Computed values

Within HSE06-D3(BJ)//r2SCAN+rVV10 with a ωB97M-V cluster correction, the etch step (*Si)2SiF2 + Br(g) → (*Si)SiBrF2 + *Si• (Br• breaking the Si-Si back bond; once the site has reacted with 1 F2) on (111) surface of silicon with one F atop every top-layer Si atom (A = 1.15 nm² per surface cell) (remark: not checked against measurements; an adsorbed atom starts beneath the surface; without the halogen atom's spin-orbit coupling) is found to have an adsorption energy before reaction (negative if bound) of -0.12 eV. Within HSE06-D3(BJ)//r2SCAN+rVV10 with a ωB97M-V cluster correction, the reaction O-H* + AlH3(NEtMe2) → O-AlH2(NEtMe2)* + H2 (first ligand exchange) on (101)-oriented alpha-cristobalite SiO$_{2}$ with a silanol number of 4.9 OH/nm2 (all single silanols) (lateral cell size 1.63 nm²) (remark: not checked against measurements) is found to have an adsorption energy before reaction (negative if bound) of -0.91 eV, a reaction energy (from the separated reactants to the separated products) of -2.22 eV, a reaction energy (from the separated reactants to the adsorbed products, before desorption) of -2.31 eV and a desorption energy of the gaseous product of 0.09 eV. Within HSE06-D3(BJ)//r2SCAN+rVV10, the reaction WF6 → WF5* + F* (dissociative adsorption) on adsorbate-free AlN(10$\bar{1}$0) (lateral cell area of 0.93 nm²) (remark: not checked against measurements) is found to have an adsorption energy before reaction (negative if bound) of -4.01 eV. Within r2SCAN+rVV10, the reaction S-H* + Ti(NMe2)4 → S-Ti(NMe2)3* + HNMe2 (first ligand exchange) on Ge(100)-(2×1), with one SH and one H on each dimer, and every SH on the same side of the row (1.28 nm² cell) (remark: not checked against measurements) is found to have an adsorption energy before reaction (negative if bound) of -0.76 eV, a reaction energy (from the separated reactants to the separated products) of -0.87 eV, a reaction energy (from the separated reactants to the separated products, at the best site found) of -1.14 eV, a reaction energy (from the separated reactants to the adsorbed products, before desorption) of -1.42 eV and a desorption energy of the gaseous product of 0.55 eV. Within r2SCAN+rVV10, the reaction Ti(NMe2)4 → Ti(NMe2)3* + NMe2* (dissociative adsorption) on W(110), with half a layer of O in threefold hollows (2×1) (1.13 nm² cell) (remark: not checked against measurements) is found to have an adsorption energy before reaction (negative if bound) of -1.98 eV, a reaction energy (from the separated reactants to the product) of -2.61 eV and a reaction energy (from the separated reactants to the product, at the best site found) of -3.30 eV. The ligand transfer Cl* + SiI(CH3)3 → I* + SiCl(CH3)3, which hands I to a top Mg atom (originally bonded to 5 Cl) on MgCl$_{2}$ (10$\bar{1}$4) surface (A = 1.56 nm² per surface cell) was studied in ωB97M-V//r2SCAN+rVV10 (remark: not checked against measurements), where its adsorption energy before reaction (negative if bound) equals -0.71 eV, its reaction energy (from the separated reactants to the separated products) equals -0.05 eV and its reaction energy (from the separated reactants to the adsorbed products, before desorption) equals -0.13 eV. The reaction O-H* + Ti(NMe2)4 → O-Ti(NMe2)3* + HNMe2 (first ligand exchange) on GaAs(110), with one OH on each top Ga and one H on each top As (1.35 nm² cell) was studied in r2SCAN+rVV10 (remark: not checked against measurements), where its adsorption energy before reaction (negative if bound) equals -1.03 eV, its reaction energy (from the separated reactants to the separated products) equals -1.29 eV, its reaction energy (from the separated reactants to the separated products, at the best site found) equals -1.82 eV, its reaction energy (from the separated reactants to the adsorbed products, before desorption) equals -1.55 eV and its desorption energy of the gaseous product equals 0.26 eV. Within rev-vdW-DF2//r2SCAN+rVV10, the ligand transfer F* + NbCl5 → Cl* + NbFCl4, which hands Cl to a top Al atom (originally bonded to 2 O and 2 F) on amorphous Al2O3 with 7.2 F per nm² (1.11 nm² cell) (remark: not checked against measurements; one patch of a glass that a learned potential made; the surface is metastable, as it has a lower form) is found to have an adsorption energy before reaction (negative if bound) of -1.15 eV, a reaction energy (from the separated reactants to the separated products) of 0.03 eV, a reaction energy (from the separated reactants to the adsorbed products, before desorption) of -0.67 eV and a desorption energy of the gaseous product of 0.70 eV.